First-principles data

Zn3Hg2S4Se (space group Imm2) / DFT-PBEsol / orientationally averaged effective hole mass (harmonic average) 0.176 m₀ / Hill-averaged shear modulus G_H 23.79 GPa / VRH Young's modulus 64.08 GPa / Poisson's ratio from the Hill-averaged bulk and shear moduli 0.347 / isotropic aggregate V_P 4.096 km/s
SnTi2Si3O12 (space group P1) / DFT-PBEsol (remark: doubtful) / orientationally averaged effective hole mass (harmonic average) 5.165 m₀
InAlO3 (space group R32) / PBE+D3 (remark: doubtful) / orientationally averaged effective hole mass (harmonic average) 1.797 m₀
GaAlSc4N6 (space group Cm) / DFT-PBE / orientationally averaged effective hole mass (harmonic average) 0.444 m₀
Cr2AgRb3O8 (space group P-3m1) / vdW-DF-cx (remark: doubtful) / orientationally averaged effective hole mass (harmonic average) 5.573 m₀
BaSr3F4Cl4 (space group I4mm) / PBE+D3(BJ) / orientationally averaged effective hole mass (harmonic average) 2.099 m₀
Ga3Al3As4P2 (space group Cm) / r2SCAN+D3(BJ) / orientationally averaged effective hole mass (harmonic average) 0.233 m₀
HfSnSiO6 (space group P2) / DFT-PBEsol (remark: doubtful) / orientationally averaged effective hole mass (harmonic average) 2.916 m₀
CdTeMoO6 (space group P-421m) / r2SCAN+D3(BJ) (remark: doubtful) / orientationally averaged effective hole mass (harmonic average) 3.985 m₀
Ge2SnSiO8 (space group P-1) / DFT-PBE / orientationally averaged effective hole mass (harmonic average) 1.412 m₀ / Hill-averaged shear modulus G_H 122.8 GPa / VRH Young's modulus 308.2 GPa / Γ-point frequency of the computational cell's topmost phonon branch 792.4 cm⁻¹ / formation energy referenced to the P21/c phases of GeSiO4 and GeSnO4 37.07 meV per atom
ordered SnS0.75Se1.25 (space group Pm), sheet, layer count 2 / PBE+D3(BJ) / orientationally averaged effective hole mass (harmonic average) 0.319 m₀
Cs12O2Br5Cl3 (space group R32) / DFT-PBE (remark: doubtful) / orientationally averaged effective hole mass (harmonic average) 5.982 m₀
Nb2ScYO8 (space group P2) / DFT-PBE / orientationally averaged effective hole mass (harmonic average) 2.422 m₀
Pb3BaS4O12 (space group Pm) / DFT-PBEsol / orientationally averaged effective hole mass (harmonic average) 5.464 m₀ / formation energy referenced to the Pnma phases of PbSO3 and BaSO3 2.686 meV per atom
ZnCa3F8 (space group Pm-3m) / PBE+D3(BJ) / orientationally averaged effective hole mass (harmonic average) 2.987 m₀
ordered Al0.25In1.75O3 (space group P1) / DFT-PBEsol (remark: doubtful) / orientationally averaged effective hole mass (harmonic average) 2.535 m₀
Nb2SeS3Br4 (space group Cm) / SCAN / orientationally averaged effective hole mass (harmonic average) 1.808 m₀
InAl5N2P4 (space group Pm) / TPSS / orientationally averaged effective hole mass (harmonic average) 0.364 m₀
SnHf3Ca4O12 (space group P-1) / DFT (LDA) / orientationally averaged effective hole mass (harmonic average) 0.979 m₀ / formation energy referenced to the Pnma phases of CaSnO3 and CaHfO3 -3.681 meV per atom
Na2LiGa3S3Se3 (space group P31m) / r2SCAN+D4 (remark: doubtful) / orientationally averaged effective hole mass (harmonic average) 0.579 m₀
Al4InP3As2 (space group Cm) / PBE+D3(BJ) (remark: doubtful) / orientationally averaged effective hole mass (harmonic average) 0.442 m₀
ordered WS1.5Se0.5 (space group Cm), sheet, layer count 3 / r2SCAN+rVV10 / orientationally averaged effective hole mass (harmonic average) 0.852 m₀
MgGeCSe (space group Pmm2) / BLYP (remark: doubtful) / orientationally averaged effective hole mass (harmonic average) 0.601 m₀
SnSiO4 (space group C2221) / DFT-PBEsol (remark: doubtful) / orientationally averaged effective hole mass (harmonic average) 3.836 m₀
ordered Zr0.5Ti0.5O2 (space group Pmn21) / optB88-vdW / orientationally averaged effective hole mass (harmonic average) 2.043 m₀
AlGaSc2YN5 (space group Cm) / DFT-PBE / orientationally averaged effective hole mass (harmonic average) 0.549 m₀
ordered Zn0.25Cd0.75Se (space group I-42m), sheet, layer count 1 / DFT (LDA) / orientationally averaged effective hole mass (harmonic average) 0.643 m₀
Sn2SiGeO8 (space group P1) / r2SCAN+D3(BJ)-ATM (remark: doubtful) / orientationally averaged effective hole mass (harmonic average) 5.877 m₀
Zn2Ga2InAlO8 (space group Pm) / mBJ (remark: doubtful) / orientationally averaged effective hole mass (harmonic average) 1.706 m₀
SnTiNa4O6 (space group C2) / WC (remark: doubtful) / orientationally averaged effective hole mass (harmonic average) 3.640 m₀
Bi2RbCsF8 (space group P2/m) / DFT-r2SCAN (remark: doubtful) / orientationally averaged effective hole mass (harmonic average) 2.103 m₀
Ti2ZrHfO8 (space group Pm) / DFT-PBE / orientationally averaged effective hole mass (harmonic average) 2.083 m₀